diamond-cubic Ge, complex formed by substitutional Al and substitutional N, net spin 1 μB at charge -1 and 0 μB at charge -2
functional: DD-r2SCAN
remark: one charge is never the lowest (negative U); such values missed their lab check
E_abs for electron photoemission to the conduction band from q = -2 (vertical): 0.53 eV
vertical emission energy for radiative hole capture at charge state -2: 0.18 eV

thermal atomic layer deposition of MoSi2 on the Si-terminated (10-11) surface of hexagonal MoSi2 using Mo(CO)6 followed by SiH3Cl, doses: 10 Pa for 2 s then 100 Pa for 10 s, with 5 s purges
functional: a mean-field microkinetic model on RPBE//rev-vdW-DF2 (worse than guessing on published processes)
remark: this model missed its lab check; the model has no sink for the precursor's carbon, so any that stays limits growth; no growth of MoSi2; that may be false, as this functional puts deposition too far uphill
net Mo growth per cycle at 400 °C: 0.00 atoms/nm²
net Si growth per cycle at 400 °C: 0.00 atoms/nm²

Cl_ad on the Si-terminated Mo3Si(110) slab already carrying 14.8 F adatoms per nm², 1.35 nm² cell
functional: r2SCAN+rVV10//rev-vdW-DF2
remark: the same calculation in rev-vdW-DF2 missed its lab check on clean surfaces; the surface itself rearranges; the layer has a lower arrangement that the search missed; may include a further rebuilding of the surface
E_ads (negative if bound): -3.34 eV

AlAs (F-43m), S on As's site at the Al core of the 90° Shockley partial, Burgers vector 1/6⟨112⟩, line along ⟨110⟩, glide plane (111), core structure: glide set, with the double-period reconstruction, one defect per 16.1 Å of line
functional: HSE06 on r2SCAN geometries
remark: not checked against measurements
thermodynamically stable defect charge state at the core, midgap Fermi level: 1 e
most stable charge state in the bulk with the Fermi level at mid-gap: 1 e

hydroxylated α-cristobalite SiO2(101) (single silanols, 4.9 OH/nm²), reaction O-Ta(NMe2)4* → O-Ta(NMe2)2(NMeCH2)* + HNMe2 (hydrogen transfer between ligands; following O-H* + Ta(NMe2)5 → O-Ta(NMe2)4* + HNMe2; the grafted Ta is bonded to one O of the surface), 1.63 nm² cell
functional: rev-vdW-DF2//r2SCAN+rVV10
remark: not checked against measurements; a lower path may exist
activation energy E_a: 1.50 eV
reverse energy barrier from the product state before desorption: 0.70 eV

Si-I, complex formed by substitutional Ge and substitutional S, net spin 0 μB at charge +2 and 1 μB at charge +1
functional: DD-r2SCAN
remark: other motions may carry the capture; the carrier moves to other atoms on the way, and a lower barrier may exist; such barriers missed their lab check, and real ones can be far lower
Marcus barrier for conduction-band electron capture by the +2 charge state: 0.70 eV

hexagonal GaN, complex formed by substitutional Mn on the Ga site and a N-site vacancy, charge +2, spin 3/2, about Cs symmetry, nucleus: Ga with 3 N at 1.89 Å, 3.45 Å from the atom with the most spin
functional: DD-PBE0 on HSE06 geometries
remark: may be spin-contaminated
⁶⁹Ga nuclear quadrupole coupling eQV_zz/h: 88.1 MHz
spin-up minus spin-down electron count in the atom's Voronoi cell: -0.129 electrons

monoclinic HfO2 (P21/c), Nb on Hf's site next to a vacancy of O, charge -3, spin 1, on the O site with 3 Hf at a mean 2.08 Å, about C1 symmetry, nucleus: Hf with 6 O at 2.11 to 2.46 Å and 1 Nb at 2.78 Å, 2.78 Å from the atom with the most spin
functional: PBEsol on HSE06 geometries
remark: hardly checked against measurements for such a metal; the ground state is unsure; the isotropic part lacks core polarization
¹⁷⁷Hf isotropic hyperfine parameter a_iso: 59.5 MHz
dipolar ¹⁷⁷Hf hyperfine coupling constant T (A∥ = a_iso + 2T): 3.98 MHz